1. WCrB(100) slab (No. 62), slab thickness = 8.8 Å: rMGGAC DOS within ~0.2 eV of E_F 0.639 states/eV per atom
2. BeSb2 (No. 15): DFT (PBEsol) incompressibility 56 GPa
3. LiScIrSb (F-43m), (110) surface, 11.3 Å film: BLYP workfunction 2.32 eV
4. Y8Si5As (I-4), neutral Si vacancy (site 2 of 2), 28-atom cell, from the pure elements: GAM (remark: doubtful: it includes the strain energy of another functional's geometry) defect formation energy 1.81 eV
5. RbLi2InCl6(11-20) slab (No. 148), slab thickness = 12.7 Å: vdW-DF-C09 E_vac − E_CBM 3.92 eV
6. CuI, neutral iodine-on-copper antisite defect (I_Cu) in a sheet, simulation box of 36 atoms: HISS (remark: doubtful: a label or description may not fit the structure that was computed) computed largest gap near E_F 2.102 eV, total magnetization of the cell 2 Bohr magnetons, largest single-site spin moment (m_max) 0.618 Bohr magnetons
7. Be2SnSiP4 (I-4), Cu substituting for Be (site 1 of 2), 1 in 10: r2SCAN meta-GGA cell parameter a 5.262 Å, c-axis lattice parameter 10.60 Å, avg. dopant–NN distance (4 neighbors) 2.252 Å, change in average atomic volume 0.599 %
8. HfPtNiZn (No. 119), neutral hafnium-on-platinum antisite defect (Hf_Pt), simulation box of 32 atoms: r2SCAN meta-GGA DOS within ~0.4 eV of E_F 0.510 states/eV per atom
9. Ru3CoNi2(010) slab (No. 8), slab thickness = 3.9 Å: DFT (PBEsol) mean nearest-neighbour distance 2.403 Å, geometric slab thickness excluding atomic radii 2.427 Å, minimum nearest-neighbour distance 2.272 Å
10. HfNb4WC4 (No. 2), neutral missing carbon atom (V_C) (next to 2 Hf, 3 Nb and 1 W), 30-atom supercell, referenced to the pure elements: HSE06 hybrid DFT (remark: doubtful: it includes the strain energy of another functional's geometry) defect formation energy 1.73 eV
11. BiCrS3 (No. 2), tin atom occupying a bismuth lattice site (Sn_Bi), 1 in every 6 substituted: rVV10 substitution energy -0.31 eV
12. KTaO3 (No. 148), neutral missing potassium atom (V_K), 40-atom supercell, referenced to the pure elements: PET-OMat-S (machine-learned potential) defect formation energy 3.14 eV
13. Sc5CN4(001) slab (No. 87), slab thickness = 9.0 Å: HSE06 hybrid DFT (remark: doubtful: it includes the strain energy of another functional's geometry) γ_surf 1.38 J m-2
14. FeCoPt4Ni6 (No. 71): r2SCAN meta-GGA DOS within ~0.4 eV of E_F 0.795 states/eV per atom, spin polarisation near the Fermi level -62.11 %, largest single-site spin moment (m_max) 3.330 Bohr magnetons, energy relative to the composition-weighted average of FePt5Ni6 and FeCo5Ni6 in their Immm forms -30.67 meV atom⁻¹
15. In3GaAl4As8 (No. 8), lead atom occupying an indium lattice site (Pb_In) (site 3 of 3), 1 in every 6 substituted: r2SCAN+rVV10 computed largest gap near E_F 0.292 eV, computed energy separation between the highest filled and lowest empty states 0.000 eV
16. ScInAl2N4 (P3m1), (11-20) surface, 5.0 Å film: HSEsol computed band gap 1.98 eV
17. RbKS (Pnma), (010) surface, 9.9 Å film: DFT-LDA (remark: doubtful: it includes the strain energy of another functional's geometry) γ_surf 0.38 J m-2
18. TiS (No. 194): r2SCAN+SOC DOS within ~0.4 eV of E_F 0.609 states/eV per atom
19. K2NaGaAs2, (010) thin film, thickness ~7 Å, Cs replacing the outermost K atoms: PBEsol+D3(BJ) E_vac − E_CBM 1.08 eV
20. Ta2GaC MAX phase (P63/mmc), Ni substituting for Ga, 1 in 8: DFT (PBEsol) (remark: doubtful) substitution energy 0.91 eV
21. Hf2PtSe3Te3 (Cm), sheet, 2 layers: HSE06+D3 (remark: doubtful: the cells may differ in a second way, such as a distortion that only some of them made, so their differences needn't come from the stated change) E_vac − E_CBM 4.24 eV
22. CrRh3 (Pm-3m), (311) surface, 6.8 Å film: SCAN+rVV10 net spin moment 0.57 μ_B/atom
23. Zr6C5O (C2/m), neutral C vacancy (site 2 of 3), 36-atom cell, from the pure elements: HSE06 hybrid DFT (remark: doubtful: it includes the strain energy of another functional's geometry) defect formation energy 1.68 eV
24. MgPb2Se3 (No. 164): r2SCAN meta-GGA cell parameter a 4.188 Å, c-axis lattice parameter 10.45 Å